When the (001) surface of Sr3Ti2O5F4 (I4/mmm) (ending in F over Sr, from the bulk band edges) is calculated with DFT-HSE06, the electron affinity χ is 3.33 eV.

When a GaAlO₃(100) slab (Pna2₁, orthorhombic) (2 O (out of Ga₂Al₂O₃) termination above Ga₂Al₂O (out of Ga₂Al₂O₃) and 6 O, from the bulk band edges) is calculated with DFT-r2SCAN, the electron affinity χ is 3.27 eV.

We ran DFT-HSE06 on a KNaMoO₂F₄(001) slab (P4/nmm, tetragonal) (O termination above Na, from the bulk band edges) and found that its electron affinity χ is 5.62 eV.

We ran DFT-HSE06 on the (011) surface of LiB13C2 (Imma) (ending in Li over 2 B, from the bulk band edges) and found that its electron affinity χ is 1.59 eV.